According to r²SCAN, InAl$_{2}$N$_{3}$ [P6$_{3}$mc, hexagonal] has a shear modulus of 93 GPa and an elastic modulus of 238 GPa.
According to r2SCAN+rVV10, Au$_{6}$InAl$_{2}$ (114) [I4/mmm, tetragonal] has a surface energy of 1.05 J/m².